Simulation summary

Calculations on intermetallic Ba4Hg3Tl (I4/mmm, tetragonal) with r²SCAN yield a 5p orbital population per Ba atom (occupied states) of 6.0, a band center ε_5p − E_F of occupied Ba states of -14.30 eV, a 5d orbital population per Hg atom (occupied states) of 10, a band center ε_5d − E_F of occupied Hg states of -7.49 eV, a 6s orbital population per Tl atom (occupied states) of 1.8 and a band center ε_6s − E_F of occupied Tl states of -6.33 eV. With r²SCAN, we obtain for Ba3CeHf2O9 (P-3m1) a 5p orbital population per Ba atom (occupied states) of 5.9, a centroid of the occupied Ba 5p PDOS (E_VBM = 0) of -10.88 eV, a 5d orbital population per Ce atom (occupied states) of 1.6, a centroid of the occupied Ce 5d PDOS (E_VBM = 0) of -2.44 eV, a 4f orbital population per Ce atom (occupied states) of 0.9 and a centroid of the occupied Ce 4f PDOS (E_VBM = 0) of -1.10 eV. Calculations on HfMn6Ge6 (P6/mmm) with r²SCAN yield a 4p orbital population per Ge atom (occupied states) of 2.9 and a band center ε_4p − E_F of occupied Ge states of -3.93 eV. Calculations on NiIr5S8 (nickel iridium sulfide) (F-43m, cubic) with r²SCAN yield a 3d orbital population per Ni atom (occupied states) of 8.8, a band center ε_3d − E_F of occupied Ni states of -1.69 eV, a 5d orbital population per Ir atom (occupied states) of 7.6, a band center ε_5d − E_F of occupied Ir states of -3.29 eV, a 3p orbital population per S atom (occupied states) of 4.4 and a band center ε_3p − E_F of occupied S states of -5.18 eV.